| Compound | Symmetry | System | Method | Remark | Result |
|---|---|---|---|---|---|
| ordered In$_{0.5}$Ga$_{0.5}$As$_{0.25}$Sb$_{0.75}$ | R3m | Pb dopant on an In site (PbIn) (site 2 of 2), 1 out of 8 | GGA-PBE | - | electronic density of states near the Fermi level (within about 0.4 eV) 0.124 states/eV per atom |
| K$_{2}$BiSbO$_{6}$ | P4/mmm | - | GGA-PBEsol | doubtful | electronic density of states near the Fermi level (within about 0.4 eV) 0.270 states/eV per atom |
| TiPO$_{4}$ | Cmcm | - | GGA-PBE | doubtful | electronic density of states near the Fermi level (within about 0.4 eV) 0.251 states/eV per atom |
| TaIrSi | Pnma | Fe substituting for Ir, 1 in 8 | GGA-PBEsol | - | electronic density of states near the Fermi level (within about 0.4 eV) 0.373 states/eV per atom |
| TaNb$_{5}$N$_{6}$ | R32 | Bi dopant on a Nb site (BiNb) (site 1 of 3), 20% Bi substitution | r²SCAN | - | electronic density of states near the Fermi level (within about 0.4 eV) 0.304 states/eV per atom |
| AgO | P4$_{2}$/mmc | ε$_{biaxial}$ = -0.8%, strain plane (001) | GGA-PBE | doubtful: the average over energy may be far from the value at the Fermi level itself, and can even change the other way | electronic density of states near the Fermi level (within about 0.4 eV) 0.527 states/eV per atom |
| NbCo$_{2}$Ni | P4/mmm | Zr dopant on a Nb site (ZrNb), 25% Zr substitution | r²SCAN | - | electronic density of states near the Fermi level (within about 0.4 eV) 0.406 states/eV per atom; total spin magnetic moment of the cell 4.216 Bohr magnetons; largest local spin magnetic moment μ$_{spin}$ 0.736 Bohr magnetons |
| Ni$_{2}$CuZn | Fm$\bar{3}$m | neutral vacant Ni site (VNi), calculated in a cell of 32 atoms | GGA-PBEsol | - | electronic density of states near the Fermi level (within about 0.4 eV) 0.517 states/eV per atom |
| MgHfB$_{4}$ | Pmmm | neutral vacant B site (VB) (site 1 of 2), calculated in a cell of 24 atoms | TPSS | - | electronic density of states near the Fermi level (within about 0.4 eV) 0.233 states/eV per atom |
| Si$_{3}$C | P3m1 | N dopant on a C site (NC) (site 1 of 3), 8.33% N substitution | GFN1-xTB (tight binding) | doubtful: this method may have relaxed the cell to another structure than the given one | electronic density of states near the Fermi level (within about 0.4 eV) 0.219 states/eV per atom |
| ordered LiMg$_{0.75}$Cd$_{0.25}$ | R$\bar{3}$m | Au dopant on a Mg site (AuMg) (14-fold site), 16.7% Au substitution | GGA-PBEsol | - | electronic density of states near the Fermi level (within about 0.4 eV) 0.353 states/eV per atom |
| Ba$_{2}$NbTiO$_{6}$ | P4/mmm | Ta dopant on a Ti site (TaTi), 1 out of 4 | GGA-PBEsol | - | electronic density of states near the Fermi level (within about 0.4 eV) 0.219 states/eV per atom |
| WNb2CN2 | P3m1, No. 156 | neutral N-on-C antisite defect (N_C), 24-atom cell | GGA-PBEsol | - | electronic density of states near the Fermi level (within about 0.4 eV) 0.131 states/eV per atom |
| Si$_{4}$GeC$_{3}$ | Cm | - | DFT-LDA | - | electronic density of states near the Fermi level (within about 0.4 eV) 0.124 states/eV per atom |
| HfZr$_{3}$Ti$_{2}$N$_{6}$ | Amm2 | O dopant on a N site (ON) (site 5 of 6), 16.7% O substitution | GGA-PBE | - | electronic density of states near the Fermi level (within about 0.4 eV) 0.393 states/eV per atom |
| Co3NiFe8 | Pm-3m | Ge substituting for Fe, 1 in 16 | r²SCAN | - | electronic density of states near the Fermi level (within about 0.4 eV) 0.525 states/eV per atom; spin polarization near the Fermi level -49.65 %; total spin magnetic moment of the cell 53.79 Bohr magnetons; largest local spin magnetic moment μ$_{spin}$ 3.000 Bohr magnetons |
| Zr$_{3}$CN$_{2}$ | P$\bar{1}$ | O dopant on a N site (ON) (site 1 of 3), 1 out of 8 | DFT-LDA | - | electronic density of states near the Fermi level (within about 0.4 eV) 0.287 states/eV per atom |
| PtPdSi | F$\bar{4}$3m | Au dopant on a Pd site (AuPd), 1 out of 8 | GGA-PBE | - | electronic density of states near the Fermi level (within about 0.4 eV) 0.429 states/eV per atom |
| AuAg9In2 | Cmmm | - | GGA-PBEsol | - | electronic density of states near the Fermi level (within about 0.4 eV) 0.289 states/eV per atom |
| Co$_{3}$NiSi$_{8}$ | I4/mmm | neutral Co self-interstitial (Co$_{i}$), calculated in a cell of 24 atoms | revPBE | - | electronic density of states near the Fermi level (within about 0.4 eV) 0.244 states/eV per atom |
| SiGe | C2/c | - | GGA-PBEsol | - | electronic density of states near the Fermi level (within about 0.4 eV) 0.188 states/eV per atom |
| TaWMo$_{2}$Si$_{8}$ | Pmmm | In dopant on a Si site (InSi) (next to 4 Mo, 5 Si and 1 Ta), 6.25% In substitution | r²SCAN | - | electronic density of states near the Fermi level (within about 0.4 eV) 0.238 states/eV per atom |
| ordered Hf$_{0.25}$Ti$_{0.75}$N | R$\bar{3}$m | neutral vacant Ti site (VTi) (site 1 of 2), calculated in a cell of 32 atoms | r²SCAN | doubtful: the average over energy may be far from the value at the Fermi level itself, and can even change the other way | electronic density of states near the Fermi level (within about 0.4 eV) 0.374 states/eV per atom |
| face-centered cubic Ti | - | neutral interstitial B atom (B$_{i}$), calculated in a cell of 27 atoms | GGA-PBEsol | - | electronic density of states near the Fermi level (within about 0.4 eV) 1.477 states/eV per atom |